Task: estimate the r²SCAN with a full core hole result for an O atom (neighbours Ga at 1.90 Å (which has 4 O), Ga at 2.04 Å (5 O), Zn at 2.05 Å (4 O); 2.38 Å from the defect) at an O vacancy (charge +2; the missing O was bonded to 2 In, 1 Ga and 1 Zn; nearest metals In at 2.1 Å, Ga at 2.2 Å, Zn at 2.5 Å, Zn at 3.6 Å and In at 3.6 Å) in amorphous In-Ga-Zn-O (In:Ga:Zn = 1:3:2) (broadened by 1 eV, energy scale aligned to the experimental peak of ZnO) (remark: such values missed their lab check; a learned potential made the glass).
Answer: onset of the O K-edge absorption (where the cross-section reaches 0.25 Mb) 531.83 eV, centroid of the O K-edge absorption (over 528 to 548 eV) 538.17 eV, peak energy of the O K-edge absorption (1st of 2 peaks) 533.8 eV and peak energy of the O K-edge absorption (2nd of 2 peaks) 536.2 eV

Q: What does LAK with a full core hole on r²SCAN geometries give for an O atom (neighbours Zn at 1.94 Å (which has 4 O), In at 2.07 Å (6 O), In at 2.10 Å (6 O)) in a-InGaZnO₄ model prepared by cooling at 3 K/ps (pristine structure from quench run 3, 1 eV line broadening, absolute energy scale set by the measured peak of ZnO) (remark: such values missed their lab check; a learned potential made the glass)?
A: The onset of the O K-edge absorption (where the cross-section reaches 0.25 Mb) is 531.43 eV, the centroid of the O K-edge absorption (over 528 to 548 eV) is 538.19 eV, the peak energy of the O K-edge absorption (1st of 5 peaks) is 533.2 eV, the peak energy of the O K-edge absorption (2nd of 5 peaks) is 537.3 eV, the peak energy of the O K-edge absorption (3rd of 5 peaks) is 539.8 eV and the peak energy of the O K-edge absorption (4th of 5 peaks) is 544.5 eV.

Task: estimate the r²SCAN with half a core hole result for an O atom (neighbours Zn at 1.94 Å (which has 4 O), Ga at 1.96 Å (5 O), Zn at 2.03 Å (6 O), Zn at 2.07 Å (5 O)) in amorphous In-Ga-Zn-O (In:Ga:Zn = 2:1:2) (pristine structure from quench run 3, 1 eV line broadening, absolute energy scale set by the measured peak of ZnO) (remark: such values missed their lab check; a learned potential made the glass).
Answer: onset of the O K-edge absorption (where the cross-section reaches 0.25 Mb) 532.38 eV, centroid of the O K-edge absorption (over 528 to 548 eV) 539.00 eV, peak energy of the O K-edge absorption (1st of 2 peaks) 534.9 eV and peak energy of the O K-edge absorption (2nd of 2 peaks) 539.7 eV

Task: estimate the r²SCAN with half a core hole result for an O atom (of a hydroxyl; neighbours In at 2.20 Å (which has 6 O), Zn at 2.23 Å (4 O), In at 2.33 Å (6 O); H at 0.974 Å; 0.97 Å from the defect) at interstitial H (charge +1; as a hydroxyl; nearest metals In at 2.6 Å, Zn at 2.6 Å, In at 2.7 Å, In at 2.8 Å and Ga at 3.2 Å) in amorphous In-Ga-Zn oxide (In:Ga:Zn = 4:1:1) (1 eV broadening, energy scale calibrated to ZnO's measured peak) (remark: such values missed their lab check; a learned potential made the glass).
Answer: onset of the O K-edge absorption (where the cross-section reaches 0.25 Mb) 533.42 eV, centroid of the O K-edge absorption (over 528 to 548 eV) 539.53 eV, peak energy of the O K-edge absorption (1st of 3 peaks) 536.4 eV, peak energy of the O K-edge absorption (2nd of 3 peaks) 539.8 eV and peak energy of the O K-edge absorption (3rd of 3 peaks) 546.5 eV

Task: estimate the LAK with a full core hole on r²SCAN geometries result for an O atom (neighbours In at 2.13 Å (which has 7 O), In at 2.14 Å (5 O), In at 2.16 Å (6 O), In at 2.32 Å (6 O)) in amorphous oxide of In and Ga in the atomic ratio 3:1 (pristine structure from quench run 1, 1 eV line broadening, absolute energy scale set by the measured peak of ZnO) (remark: such values missed their lab check; a learned potential made the glass).
Answer: onset of the O K-edge absorption (where the cross-section reaches 0.25 Mb) 531.77 eV, centroid of the O K-edge absorption (over 528 to 548 eV) 538.29 eV, peak energy of the O K-edge absorption (1st of 3 peaks) 533.6 eV, peak energy of the O K-edge absorption (2nd of 3 peaks) 536.0 eV and peak energy of the O K-edge absorption (3rd of 3 peaks) 537.7 eV

Task: estimate the LAK with a full core hole on r²SCAN geometries result for an O atom (neighbours Zn at 2.00 Å (which has 4 O), Zn at 2.05 Å (4 O), In at 2.06 Å (5 O), Zn at 2.11 Å (4 O)) in amorphous In-Ga-Zn-O (In:Ga:Zn = 2:1:1) (pristine structure from quench run 3, 1 eV line broadening, absolute energy scale set by the measured peak of ZnO) (remark: such values missed their lab check; a learned potential made the glass).
Answer: onset of the O K-edge absorption (where the cross-section reaches 0.25 Mb) 531.18 eV, centroid of the O K-edge absorption (over 528 to 548 eV) 538.15 eV and peak energy of the O K-edge absorption (the only peak) 535.1 eV

Task: estimate the r²SCAN with half a core hole result for an O atom (neighbours Ga at 1.83 Å (which has 4 O), Ga at 1.90 Å (4 O), Zn at 2.08 Å (4 O); 2.48 Å from the defect) at an O vacancy (charge +2; the missing O was bonded to 1 In, 2 Ga and 1 Zn; nearest metals Ga at 2.4 Å, Zn at 2.5 Å, In at 2.5 Å, Ga at 2.8 Å and Ga at 3.6 Å) in amorphous In-Ga-Zn-O (In:Ga:Zn = 1:2:1) (broadened by 1 eV, energy scale aligned to the experimental peak of ZnO) (remark: such values missed their lab check; a learned potential made the glass).
Answer: onset of the O K-edge absorption (where the cross-section reaches 0.25 Mb) 532.57 eV, centroid of the O K-edge absorption (over 528 to 548 eV) 538.72 eV, peak energy of the O K-edge absorption (1st of 2 peaks) 536.3 eV and peak energy of the O K-edge absorption (2nd of 2 peaks) 544.5 eV

Q: What does r²SCAN with a full core hole give for an O atom (neighbours Ga at 1.83 Å (which has 4 O), Zn at 1.89 Å (4 O), Zn at 1.95 Å (4 O)) in amorphous In-Ga-Zn-O (In:Ga:Zn = 1:3:6) (pristine structure from quench run 2, 1 eV line broadening, absolute energy scale set by the measured peak of ZnO) (remark: such values missed their lab check; a learned potential made the glass)?
A: The onset of the O K-edge absorption (where the cross-section reaches 0.25 Mb) is 532.37 eV, the centroid of the O K-edge absorption (over 528 to 548 eV) is 538.70 eV, the peak energy of the O K-edge absorption (1st of 3 peaks) is 534.1 eV, the peak energy of the O K-edge absorption (2nd of 3 peaks) is 538.0 eV and the peak energy of the O K-edge absorption (3rd of 3 peaks) is 547.0 eV.

Q: What does r²SCAN with half a core hole give for an O atom (neighbours In at 2.10 Å (which has 6 O), In at 2.19 Å (6 O), In at 2.26 Å (6 O), In at 2.37 Å (6 O)) in amorphous In-Ga-Zn-O (In:Ga:Zn = 10:1:1) (pristine structure from quench run 1, 1 eV line broadening, absolute energy scale set by the measured peak of ZnO) (remark: such values missed their lab check; a learned potential made the glass)?
A: The onset of the O K-edge absorption (where the cross-section reaches 0.25 Mb) is 531.27 eV, the centroid of the O K-edge absorption (over 528 to 548 eV) is 538.05 eV, the peak energy of the O K-edge absorption (1st of 2 peaks) is 533.6 eV and the peak energy of the O K-edge absorption (2nd of 2 peaks) is 538.1 eV.

Task: estimate the LAK with a full core hole on r²SCAN geometries result for an O atom (neighbours Zn at 2.06 Å (which has 4 O), In at 2.14 Å (6 O), In at 2.15 Å (6 O), In at 2.20 Å (5 O)) in amorphous In-Ga-Zn-O (In:Ga:Zn = 4:2:3) (pristine structure from quench run 1, 1 eV line broadening, absolute energy scale set by the measured peak of ZnO) (remark: such values missed their lab check; a learned potential made the glass).
Answer: onset of the O K-edge absorption (where the cross-section reaches 0.25 Mb) 531.63 eV, centroid of the O K-edge absorption (over 528 to 548 eV) 538.47 eV, peak energy of the O K-edge absorption (1st of 5 peaks) 533.3 eV, peak energy of the O K-edge absorption (2nd of 5 peaks) 536.0 eV, peak energy of the O K-edge absorption (3rd of 5 peaks) 538.3 eV and peak energy of the O K-edge absorption (4th of 5 peaks) 541.3 eV

Q: What does r²SCAN with a full core hole give for an O atom (neighbours Zn at 1.98 Å (which has 4 O), In at 2.10 Å (5 O), In at 2.13 Å (5 O), In at 2.40 Å (6 O)) in amorphous In-Zn oxide (In:Zn = 1:3) (defect-free, quenched sample 1, 1 eV broadening, energy scale calibrated to ZnO's measured peak) (remark: such values missed their lab check; a learned potential made the glass)?
A: The onset of the O K-edge absorption (where the cross-section reaches 0.25 Mb) is 531.75 eV, the centroid of the O K-edge absorption (over 528 to 548 eV) is 538.20 eV and the peak energy of the O K-edge absorption (the only peak) is 536.5 eV.

Q: What does LAK with a full core hole on r²SCAN geometries give for an O atom (of a hydroxyl; neighbours Zn at 2.01 Å (which has 6 O), In at 2.18 Å (5 O), In at 2.36 Å (6 O); H at 0.967 Å; 0.97 Å from the defect) at interstitial H (charge +1; as a hydroxyl; nearest metals Zn at 2.4 Å, In at 2.5 Å, Ga at 2.6 Å, Ga at 2.9 Å and In at 2.9 Å) in amorphous In-Ga-Zn-O (In:Ga:Zn = 3:1:2) (broadened by 1 eV, energy scale aligned to the experimental peak of ZnO) (remark: such values missed their lab check; a learned potential made the glass; includes a lasting rearrangement of the glass)?
A: The onset of the O K-edge absorption (where the cross-section reaches 0.25 Mb) is 533.23 eV, the centroid of the O K-edge absorption (over 528 to 548 eV) is 539.22 eV, the peak energy of the O K-edge absorption (1st of 2 peaks) is 534.5 eV and the peak energy of the O K-edge absorption (2nd of 2 peaks) is 539.8 eV.

Q: What does r²SCAN with a full core hole give for an O atom (of a hydroxyl; neighbours In at 2.23 Å (which has 6 O), In at 2.28 Å (6 O), In at 2.38 Å (6 O), In at 2.58 Å (6 O); H at 0.970 Å; 0.97 Å from the defect) at interstitial H (charge +1; as a hydroxyl; nearest metals In at 2.5 Å, In at 2.5 Å, In at 2.6 Å, In at 2.7 Å and In at 2.8 Å) in amorphous In2O3 (1 eV broadening, energy scale calibrated to ZnO's measured peak) (remark: such values missed their lab check; a learned potential made the glass)?
A: The onset of the O K-edge absorption (where the cross-section reaches 0.25 Mb) is 533.48 eV, the centroid of the O K-edge absorption (over 528 to 548 eV) is 539.23 eV, the peak energy of the O K-edge absorption (1st of 2 peaks) is 535.6 eV and the peak energy of the O K-edge absorption (2nd of 2 peaks) is 539.5 eV.

Q: What does r²SCAN with half a core hole give for an O atom (neighbours Ga at 1.86 Å (which has 5 O), Ga at 1.90 Å (5 O), Ga at 1.92 Å (5 O)) in amorphous Ga2O3 (defect-free, quenched sample 1, 1 eV broadening, energy scale calibrated to ZnO's measured peak) (remark: such values missed their lab check; a learned potential made the glass)?
A: The onset of the O K-edge absorption (where the cross-section reaches 0.25 Mb) is 532.90 eV, the centroid of the O K-edge absorption (over 528 to 548 eV) is 539.62 eV, the peak energy of the O K-edge absorption (1st of 3 peaks) is 535.2 eV, the peak energy of the O K-edge absorption (2nd of 3 peaks) is 540.4 eV and the peak energy of the O K-edge absorption (3rd of 3 peaks) is 542.7 eV.

Q: What does r²SCAN with half a core hole give for an O atom (neighbours Zn at 1.93 Å (which has 5 O), In at 2.16 Å (6 O), In at 2.22 Å (6 O), In at 2.41 Å (6 O)) in amorphous In-Ga-Zn-O (In:Ga:Zn = 5:1:6) (pristine structure from quench run 4, 1 eV line broadening, absolute energy scale set by the measured peak of ZnO) (remark: such values missed their lab check; a learned potential made the glass)?
A: The onset of the O K-edge absorption (where the cross-section reaches 0.25 Mb) is 531.44 eV, the centroid of the O K-edge absorption (over 528 to 548 eV) is 538.44 eV, the peak energy of the O K-edge absorption (1st of 3 peaks) is 533.6 eV, the peak energy of the O K-edge absorption (2nd of 3 peaks) is 538.6 eV and the peak energy of the O K-edge absorption (3rd of 3 peaks) is 545.5 eV.

Task: estimate the r²SCAN with half a core hole result for an O atom (neighbours Zn at 1.96 Å (which has 4 O), Zn at 2.02 Å (4 O), In at 2.26 Å (5 O), In at 2.27 Å (6 O); 2.52 Å from the defect) at an O vacancy (charge +2; the missing O was bonded to 2 In and 1 Zn; nearest metals In at 2.1 Å, Zn at 2.2 Å, In at 2.3 Å, Zn at 2.9 Å and In at 2.9 Å) in amorphous oxide of In and Zn in the atomic ratio 1:1 (broadened by 1 eV, energy scale aligned to the experimental peak of ZnO) (remark: such values missed their lab check; a learned potential made the glass).
Answer: onset of the O K-edge absorption (where the cross-section reaches 0.25 Mb) 531.44 eV, centroid of the O K-edge absorption (over 528 to 548 eV) 538.22 eV, peak energy of the O K-edge absorption (1st of 3 peaks) 534.0 eV, peak energy of the O K-edge absorption (2nd of 3 peaks) 537.2 eV and peak energy of the O K-edge absorption (3rd of 3 peaks) 544.9 eV

Q: What does r²SCAN with half a core hole give for an O atom (neighbours Ga at 1.81 Å (which has 4 O), Zn at 1.93 Å (5 O), Zn at 2.00 Å (4 O)) in amorphous In-Ga-Zn-O (In:Ga:Zn = 1:1:2) (pristine structure from quench run 3, 1 eV line broadening, absolute energy scale set by the measured peak of ZnO) (remark: such values missed their lab check; a learned potential made the glass)?
A: The onset of the O K-edge absorption (where the cross-section reaches 0.25 Mb) is 532.26 eV, the centroid of the O K-edge absorption (over 528 to 548 eV) is 538.70 eV, the peak energy of the O K-edge absorption (1st of 2 peaks) is 536.5 eV and the peak energy of the O K-edge absorption (2nd of 2 peaks) is 541.0 eV.

Q: What does r²SCAN with a full core hole give for an O atom (neighbours Zn at 1.93 Å (which has 4 O), Zn at 1.94 Å (4 O), Zn at 1.96 Å (4 O), In at 2.09 Å (5 O); 2.98 Å from the defect) at an O vacancy (charge +2; the missing O was bonded to 2 In and 2 Zn; nearest metals Zn at 2.2 Å, Zn at 2.7 Å, In at 2.9 Å, Ga at 3.1 Å and Ga at 3.1 Å) in amorphous In-Ga-Zn oxide (In:Ga:Zn = 3:1:1) (1 eV broadening, energy scale calibrated to ZnO's measured peak) (remark: such values missed their lab check; a learned potential made the glass)?
A: The onset of the O K-edge absorption (where the cross-section reaches 0.25 Mb) is 532.15 eV, the centroid of the O K-edge absorption (over 528 to 548 eV) is 538.76 eV, the peak energy of the O K-edge absorption (1st of 3 peaks) is 533.4 eV, the peak energy of the O K-edge absorption (2nd of 3 peaks) is 535.6 eV and the peak energy of the O K-edge absorption (3rd of 3 peaks) is 542.0 eV.